DFT results

## orthorhombic Cd3SeS2 (Fdd2)
r2SCAN results
shear elastic modulus: 16 GPa
Young's modulus of elasticity: 45 GPa

## hexagonal Sc4P3Te (P6_3/mmc)
r2SCAN+rVV10 results
shear elastic modulus: 66 GPa
Young's modulus of elasticity: 161 GPa

## MoS2 (P63/mmc), Cr on Mo's site
the study of a defect in HSE06 (with r2SCAN+rVV10's lattice and size correction) results
acceptor transition level of the defect above the valence band maximum (HSE06): 0.62 eV
deepest defect level from the nearest band edge (HSE06): 0.62 eV

## monoclinic Tb4Cu4Ga8H (P2), no spin
r2SCAN results
ρ: 8.43 g/cc
D(EF): 0.308 per eV per atom

## monoclinic In8TiSi7O28(11-2) surface (Cm)
r2SCAN results
surface energy: 1.3 J m⁻²

## YVO4 (I41/amd)
HSE06, of the electrons alone, at long wavelengths results
Δn: 0.179
optical index n: 1.935
observed: size of the birefringence 0.23 (tetragonal, single crystal, at 589 nm), refractive index 2.1 (tetragonal, single crystal, average index)

## orthorhombic FeCoB(131) surface (Fmmm)
r2SCAN results
r²SCAN ΔE_ads(H): -0.637 eV
ΔE_CO* (r2SCAN): -1.84 eV
ΔE(H*) − ΔE(CO*) computed with r2SCAN: 1.20 eV

## tetragonal Sc2FeGa8 (P4/mmm)
r2SCAN results
ρ: 6.47 g/cc
formation energy with respect to competing phases: 3 meV atom⁻¹
cohesive energy: 3.63 eV atom⁻¹
D(EF): 0.30 per eV per atom

## LaAu2 (P6/mmm), (10-11) surface
r2SCAN results
ΔE_ads of undissociated NH3 at the r²SCAN level: -0.88 eV

## trigonal TiAl4C4 (P-3m1)
r2SCAN results
ρ: 3.39 g/cc
formation energy with respect to competing phases: 50 meV atom⁻¹
cohesive energy: 5.84 eV atom⁻¹
D(EF): 0.14 per eV per atom

## triclinic Mg8Hg3SnSe12 (P1)
HSEsol results
total magnetic moment per atom: 0.0 μB/atom

## orthorhombic strontium disilicide (SrSi2) (Pnma), elements: metals
r2SCAN+rVV10 results
remark: another defect is cheaper
energy cost of the most favourable interchange of two atoms of different species: 2.82 eV

## orthorhombic Hf2Ir(112) surface (Pnma)
r2SCAN results
surface energy: 2.1 J m⁻²

## tetragonal Ta4Ru (I4/m)
r2SCAN results
volume per atom: 17 Å^3/atom

## K2W2O7 (P21/c)
r2SCAN results
incompressibility: 60 GPa

## LiPbInO4 (P4322), (001) surface
r2SCAN+rVV10 results
ionization potential: 6.5 eV